Simulation summary

| crystal | symmetry | system | functional | remark | result |
|---|---|---|---|---|---|
| orthorhombic nickel monosilicide | Pnma | neutral Si vacancy defect, 32-atom supercell | DFT (r2SCAN) | - | average displacement of first-nearest-neighbor atoms away from the defect site 0.007 Å; max. displacement of host atoms 0.109 Å |
| Ti5In4Al | P4/mmm | - | SevenNet-l3i5 (machine-learned potential) | - | Hill-averaged shear modulus G$_H$ 31.87 GPa; Hill-averaged Young's modulus 86.80 GPa; elastic constant C$_{11}$ 139.9 GPa; elastic constant C$_{12}$ 73.31 GPa; elastic constant C$_{13}$ 91.01 GPa; elastic constant C$_{33}$ 161.8 GPa |
| SrNi$_2$Si$_2$N | I4/mmm | neutral Ni vacancy defect, 30 atoms per supercell, pure elements as reference | r2SCAN+rVV10 | - | energy of formation 2.12 eV |
| CaGeO3 perovskite | Pnma | Y substituting for Ca, 1 in 8 | DFT (r2SCAN) | - | lattice parameter a 5.340 Å; b lattice parameter 7.495 Å; lattice parameter c 5.287 Å; average distance from the dopant site to its 8 nearest neighbors 2.415 Å; ΔV$_{atom}$/V$_{atom}$ 2.175 % |
| Nb2VMo | F-43m | - | WC | - | electronic density of states near the Fermi level (within about 0.2 eV) 1.211 states/eV per atom; ⟨v$_F$⟩ 4.892 10⁵ m/s |
| Ti3Sn | Pm-3m | Na substituting for Sn, 1 in 8 | vdW-DF-C09 | doubtful: it includes the strain energy of another functional's geometry | substitution energy E$_{sub}$ 3.74 eV |
| TiNb$_{10}$ | C2/m | - | MACE-MPA-0 (machine-learned potential) | - | softest optical mode frequency at q = 0 (negative if unstable) 106.5 1/cm |
| PbN3Cl | P21/m | neutral N vacancy (site 3 of 3), 40-atom cell | DFT (PBEsol) | doubtful | net spin magnetisation per cell 0.333 Bohr magnetons; max. atomic spin moment m$_s$ 0.031 Bohr magnetons |
| Ca$_2$ZnNAs | P4/mmm | substitutional Sn on the As site, substitution level 1/6 | DFT (r2SCAN) | - | substitution energy E$_{sub}$ 1.66 eV |
| CdZn$_2$SSe$_2$ | I$\bar{4}$m2 | - | hybrid DFT (HSE06) | - | heat of formation -0.84 eV per atom |
| Ca$_3$FeN$_3$ | Cmcm | - | DFT (r2SCAN) | - | lattice parameter a 8.560 Å; b lattice parameter 9.966 Å; lattice parameter c 4.991 Å; ρ 3.402 g cm⁻³; mean nearest-neighbour (NN) spacing 2.047 Å; smallest interatomic separation 1.800 Å |
| Pd$_5$CuSn$_2$ | Pbam | neutral Pd vacancy defect (site 3 of 3), 32 atoms per supercell, pure elements as reference | vdW-DF3-opt1 | doubtful: it includes the strain energy of another functional's geometry | energy of formation 1.44 eV |
| LaRu$_2$GeP(100) slab | I4mm | thickness t = 4.1 Å | DFT (r2SCAN) | - | workfunction 4.11 eV |
| B11 TiAu | P4/nmm | - | vdW-DF-C09 | - | electronic density of states near the Fermi level (within about 0.4 eV) 0.595 states/eV per atom |
| Cu$_2$CdSiS$_2$Se$_2$ | P1 | - | B3LYP | - | calculated bandgap energy 2.18 eV |
| Nb$_4$WCr$_3$N$_4$ | P4mm | neutral Nb vacancy defect (site 2 of 4), 48-atom supercell | DFT (r2SCAN) | - | average displacement of first-nearest-neighbor atoms away from the defect site 0.058 Å; max. displacement of host atoms 0.095 Å |